PBEsol predicts that Al divacancy in Al (Fm-3m) (remark: the same calculation in r2SCAN missed its lab check on diffusion in compounds, but not in pure metals) has a formation energy E_f of 1.52 eV.
CCSD(T)//ωB97X-D3(BJ) predicts that gaseous TaH2F3 (name: trifluorodihydridotantalum) (remark: not checked against measurements) has a vertical ionisation energy (VIE) of 11.94 eV, an adiabatic IP (cation undergoes rearrangement) of 9.00 eV, a vertical electron affinity of 0.54 eV, an EA (adiabatic) of 1.38 eV and an anion vertical electron detachment energy (VEDE) of 2.31 eV.
r2SCAN gives a hydrogen interstitial defect next to carbon substituting for arsenic in zinc blende GaAs (charge 0, C3v symmetry, atom: the defect's C, with 1 H and 3 Ga as neighbours) an on-site force constant along the stiffest axis (all other atoms fixed) of 32.7 eV/Å², an on-site force constant along the intermediate principal axis (all other atoms fixed) of 15.1 eV/Å² and a smallest eigenvalue of the on-site force-constant matrix with all other atoms held fixed of 15.1 eV/Å².
r2SCAN + T-matrix and Boltzmann transport predicts that phosphorus substituting for boron in cubic BN (neutral, 1e20 defects/cm³) (remark: this method missed its lab check) has an average phonon-defect scattering rate at 3 THz due to force-constant changes only of 0.20 ns⁻¹, an average phonon-defect scattering rate at 4 THz due to force-constant changes only of 0.68 ns⁻¹, an average phonon-defect scattering rate at 6 THz due to force-constant changes only of 4.3 ns⁻¹, an average phonon-defect scattering rate at 8 THz due to force-constant changes only of 21 ns⁻¹, an average phonon-defect scattering rate at 12 THz due to force-constant changes only of 110 ns⁻¹ and an average phonon-defect scattering rate at 16 THz due to force-constant changes only of 120 ns⁻¹.